Calculations on substitutional Co on the Pt site (Co_{Pt}) (site 1 of 3) in orthorhombic AlPt5 (Cmmm) (1-in-30 replacement) with r2SCAN yield a lattice constant a of 3.901 Å, a lattice constant b of 11.67 Å, a lattice constant c of 3.911 Å, a mean distance from the doped site to its 12 nearest neighbours of 2.690 Å and a change in volume per atom of -0.619 %. With HSE12s, we obtain for the (101) surface of MgCu2Zn4 (I4/mmm) (7.7 Å film) a calculated band gap of 0.0 eV.